Hf2NbWO8 (P1), superlattice, 2/2 stacking / PBE / average distance between Nb and its 7 nearest neighbours 2.124 Å